First-principles data

the aqueous cleavage of the Ge-F bond of [GeF4-F]⁻ by water (helped by HF), 3 further explicit waters, etchant at 1 mol/L, an alternative to the lowest path found, associative path by ωB97M-V/SMD//B3LYP-D4 (remark: this method missed its lab check) → free energy of activation ΔG_act (25 °C, max. rise from reactants or any prior minimum) 80.7 kJ/mol